Calculated properties

DFT-r2SCAN gives a random alloy of Lu0.5Tb0.5VO4 (I41/amd) a mixing enthalpy of 1.8 meV atom⁻¹, a regular solution parameter Ω of 0.044 eV per shared site, a density ρ of 5.96 g/cm³ and a volume expansion relative to Vegard's rule of 0.0 %.
r2SCAN+rVV10 predicts that a random alloy of CdS0.75Se0.25 (P63mc) has a mixing enthalpy of 3.0 meV atom⁻¹, a regular solution parameter Ω of 0.032 eV per shared site, a density ρ of 5.02 g/cm³ and a volume expansion relative to Vegard's rule of -0.1 %.
DFT-r2SCAN predicts that the random-alloy phase of V0.733Mn0.267B (Cmcm, orthorhombic) has a mixing enthalpy of 39.8 meV atom⁻¹, a regular solution parameter Ω of 0.407 eV per shared site, a spin magnetisation per atom of 0.27 μB/atom, a density ρ of 5.90 g/cm³ and a volume expansion relative to Vegard's rule of 0.5 %.
DFT-r2SCAN predicts that the random-alloy phase of FePt0.5Pd0.5 (P4/mmm, tetragonal) has a mixing enthalpy of -8.7 meV atom⁻¹, a regular solution parameter Ω of -0.069 eV per shared site, a spin magnetisation per atom of 1.78 μB/atom, a density ρ of 12.4 g/cm³ and a volume expansion relative to Vegard's rule of 0.2 %.
DFT-r2SCAN predicts that the random-alloy phase of Mg0.633Pt0.367S (Fm-3m, cubic) (remark: The cell didn't keep the structure that is given, since its atoms moved up to 2.1 Å from their sites and it was strained by 6%, so its values are those of a distorted form) has a mixing enthalpy of 43.7 meV atom⁻¹, a regular solution parameter Ω of 0.377 eV per shared site, a spin magnetisation per atom of 0.00 μB/atom, a density ρ of 5.01 g/cm³ and a volume expansion relative to Vegard's rule of 16.9 %.
DFT-r2SCAN gives the random-alloy phase of Sn0.738Si0.262O2 (P4_2/mnm, tetragonal) a mixing enthalpy of 88.6 meV atom⁻¹, a regular solution parameter Ω of 1.375 eV per shared site, a density ρ of 6.46 g/cm³ and a volume expansion relative to Vegard's rule of 0.4 %.
r2SCAN+U predicts that a random alloy of Y2Mo1.5Ti0.5O7 (Fd-3m) (remark: The cell didn't keep the structure that is given, since the atoms of one kind of site moved 0.10 Å together, so its values are those of a distorted form) has a mixing enthalpy of 4.6 meV atom⁻¹, a regular solution parameter Ω of 0.135 eV per shared site, a spin magnetisation per atom of 0.27 μB/atom, a density ρ of 5.65 g/cm³ and a volume expansion relative to Vegard's rule of 0.0 %.
DFT-r2SCAN predicts that the random-alloy phase of (Ta0.25Nb0.75)2Se3 (P2_1/m, monoclinic) has a mixing enthalpy of -7.3 meV atom⁻¹, a regular solution parameter Ω of -0.098 eV per shared site, a density ρ of 7.49 g/cm³ and a volume expansion relative to Vegard's rule of 0.6 %.
DFT-r2SCAN gives a random alloy of AgAl0.5Ga0.5Se2 (I-42d) a mixing enthalpy of 0.8 meV atom⁻¹, a regular solution parameter Ω of 0.013 eV per shared site, a density ρ of 5.27 g/cm³ and a volume expansion relative to Vegard's rule of 0.0 %.
DFT-r2SCAN predicts that the random-alloy phase of (Ca0.75Bi0.25)2Ru2O7 (Fd-3m, cubic) has a mixing enthalpy of -37.8 meV atom⁻¹, a regular solution parameter Ω of -1.108 eV per shared site, a spin magnetisation per atom of 0.00 μB/atom, a density ρ of 5.97 g/cm³ and a volume expansion relative to Vegard's rule of -0.5 %.
DFT-r2SCAN predicts that the random-alloy phase of ZrFeSi0.5P0.5 (Pnma, orthorhombic) has a mixing enthalpy of -5.3 meV atom⁻¹, a regular solution parameter Ω of -0.063 eV per shared site, a spin magnetisation per atom of 0.00 μB/atom, a density ρ of 6.53 g/cm³ and a volume expansion relative to Vegard's rule of -0.1 %.
r2SCAN+U gives the random-alloy phase of GdV0.375Ti0.625O3 (Pnma, orthorhombic) a mixing enthalpy of -7.8 meV atom⁻¹, a regular solution parameter Ω of -0.167 eV per shared site, a spin magnetisation per atom of 1.13 μB/atom, a density ρ of 7.18 g/cm³ and a volume expansion relative to Vegard's rule of 0.2 %.
DFT-r2SCAN predicts that the random-alloy phase of W0.75Nb0.25 (Im-3m, cubic) has a mixing enthalpy of -47.3 meV atom⁻¹, a regular solution parameter Ω of -0.252 eV per shared site, a density ρ of 16.38 g/cm³ and a volume expansion relative to Vegard's rule of -0.5 %.
r2SCAN+rVV10 predicts that the random-alloy phase of B0.875Al0.125N (P6_3/mmc, hexagonal) (remark: The cell didn't keep the structure that is given, since its atoms moved up to 1.1 Å from their sites, so its values are those of a distorted form) has a mixing enthalpy of 128.9 meV atom⁻¹, a regular solution parameter Ω of 2.357 eV per shared site, a density ρ of 2.39 g/cm³ and a volume expansion relative to Vegard's rule of 2.2 %.
DFT-r2SCAN gives the random-alloy phase of Al3InC3 (R-3m, rhombohedral) a mixing enthalpy of 73.2 meV atom⁻¹, a regular solution parameter Ω of 0.683 eV per shared site, a density ρ of 4.31 g/cm³ and a volume expansion relative to Vegard's rule of 0.4 %.
DFT-r2SCAN predicts that the random-alloy phase of CoNiMnGa (Fm-3m, cubic) has a mixing enthalpy of -55.4 meV atom⁻¹, a regular solution parameter Ω of -0.443 eV per shared site, a spin magnetisation per atom of 1.26 μB/atom, a density ρ of 8.52 g/cm³ and a volume expansion relative to Vegard's rule of 0.7 %.